Crystal  Symmetry  Case  Method  Remark  Formation energy [eV atom⁻¹]  measured
tetragonal ordered Y2CoNi3Si0.5Ge3.5  I-42m  -  optPBE-vdW  doubtful: it includes the strain energy of another functional's geometry  -0.7  -
orthorhombic Ag3Au5Sn  Imm2  -  optB88-vdW  doubtful: it includes the strain energy of another functional's geometry  0.0  -
rhombohedral Ta3TiV6Cu2  R3m  -  SG4  doubtful: it includes the strain energy of another functional's geometry  0.0  -
cubic BaGa2O4  Fd-3m  -  r²SCAN+D4  doubtful: it includes the strain energy of another functional's geometry  -2.2  -
orthorhombic WO3  Pbcn  -  r2SCAN  -  -2.3  WO3 (P21/c): formation enthalpy = -201.45 kcal/mol (298 K, yellow form)
orthorhombic ordered EuZn2Si0.5Ge1.5  Amm2  -  HSE06  doubtful: it includes the strain energy of another functional's geometry  -0.4  -
monoclinic Ga2NP  Cm  -  r²SCAN+rVV10  -  -0.4  -
orthorhombic Pb2CdSeTe2  Imm2  -  r²SCAN+SOC  doubtful: it includes the strain energy of another functional's geometry  -0.4  -
Ba2AlSiP  P21/m  -  LDA  doubtful: it includes the strain energy of another functional's geometry  -0.6  -
tetragonal TiAu2Cu  P4/mmm  -  BEEF-vdW  doubtful: it includes the strain energy of another functional's geometry  -0.2  -
monoclinic Au2Ag8Zn  C2/m  -  LDA  doubtful: it includes the strain energy of another functional's geometry  0.0  -
cubic Ni4CuSe8  F-43m  -  SevenNet-0 (machine-learned potential)  -  -0.3  -
rhombohedral Ni2CuAl4  R3m  -  PBEsol  -  -0.2  -
rhombohedral BaPdCuGa  R3m  -  TM  doubtful: it includes the strain energy of another functional's geometry  -0.4  -
tetragonal Y3Ru2Ni  P4/mmm  -  r²SCAN+rVV10  -  -0.4  -
orthorhombic BiNO4  Aem2  2D form, 1 monolayer  rVV10  -  -0.8  -
hexagonal Zr3PdPtNiAl3  P-6  -  MS0  -  -0.9  -
orthorhombic AlIn3NPAs2  Pmm2  -  HSE06  doubtful: it includes the strain energy of another functional's geometry  -0.2  -
rhombohedral Mg4PdPtCu6  R-3m  -  BEEF-vdW  doubtful: it includes the strain energy of another functional's geometry  -0.3  -
trigonal TiMo2RuN4  P-3m1  -  r2SCAN  -  -0.6  -
tetragonal CuAgB2Se4  I-4  -  WC  doubtful: it includes the strain energy of another functional's geometry  -0.1  -
tetragonal AgCuGa4  P4/mmm  -  r²SCAN+rVV10  doubtful: it includes the strain energy of another functional's geometry  0.0  -
orthorhombic Ba2LaO3  Immm  -  PBEsol  -  -2.7  -
hexagonal TiRhP  P-62m  -  vdW-DF-cx  doubtful: it includes the strain energy of another functional's geometry  -1.2  -